Q: What does r2SCAN+rVV10 give for BaAgCdCl₆ (C2, monoclinic)?
A: The mean net atomic charge of Ag from Bader analysis is 0.87 e, the mean net atomic charge of Ba from Bader analysis is 1.65 e, the mean net atomic charge of Cd from Bader analysis is 1.23 e and the mean net atomic charge of Cl from Bader analysis is -0.62 e.

Task: estimate the r2SCAN+rVV10 result for Ba₂Pd₄GeBi₃ (P-4m2, tetragonal).
Answer: mean net atomic charge of Ba from Bader analysis 1.28 e, mean net atomic charge of Pd from Bader analysis -0.61 e, mean net atomic charge of Ge from Bader analysis -0.10 e and mean net atomic charge of Bi from Bader analysis -0.01 e

Task: estimate the r2SCAN result for CaZn₅ (Cmcm, orthorhombic).
Answer: mean net atomic charge of Ca from Bader analysis 1.39 e and mean net atomic charge of Zn from Bader analysis -0.28 e

Q: What does r2SCAN give for TaNb14Zn (P4/mmm)?
A: The mean net atomic charge of Ta from Bader analysis is -0.13 e, the mean net atomic charge of Nb from Bader analysis is 0.06 e and the mean net atomic charge of Zn from Bader analysis is -0.73 e.

Q: What does r2SCAN+rVV10 give for Tl₂PaBr₄Cl₂ (C2/m, monoclinic)?
A: The mean net atomic charge of Tl from Bader analysis is 0.75 e, the mean net atomic charge of Pa from Bader analysis is 2.35 e, the mean net atomic charge of Br from Bader analysis is -0.63 e and the mean net atomic charge of Cl from Bader analysis is -0.67 e.

Task: estimate the r2SCAN result for Cu₄NiS₄ (I-42m, tetragonal).
Answer: mean net atomic charge of Cu from Bader analysis 0.61 e, mean net atomic charge of Ni from Bader analysis 0.57 e and mean net atomic charge of S from Bader analysis -0.75 e

Q: What does r2SCAN give for SrPd₄Zn₂Al (R-3m, rhombohedral)?
A: The mean net atomic charge of Sr from Bader analysis is 1.38 e, the mean net atomic charge of Pd from Bader analysis is -0.96 e, the mean net atomic charge of Zn from Bader analysis is 0.29 e and the mean net atomic charge of Al from Bader analysis is 1.90 e.

Task: estimate the r2SCAN+rVV10 result for Tb(HSeO3)(SeO3)·2H2O (P212121).
Answer: mean net atomic charge of Tb from Bader analysis 2.30 e, mean net atomic charge of H from Bader analysis 0.63 e, mean net atomic charge of Se from Bader analysis 2.10 e and mean net atomic charge of O from Bader analysis -1.21 e